DFT results

r2SCAN meta-GGA run on Ir (Fm3̄m), under a constant hydrostatic tension of 2 GPa, in shear on (111) along [11-2], other stresses relaxed, stress and strain counted from the hydrostatic state (remark: not checked against measurements; approximate; only a few wavevectors were tested) finished: σ_true at first loss of stability (by phonon softening) = 18.0 GPa, engineering shear strain γ at first instability = 10.9 %
r2SCAN meta-GGA run on Ta (Im3̄m), in uniaxial strain normal to (111), lateral lattice held (remark: not checked against measurements; approximate; only a few wavevectors were tested) finished: σ_true at first loss of stability (by phonon softening) = 32.1 GPa, tensile ε_eng at instability onset = 24.0 %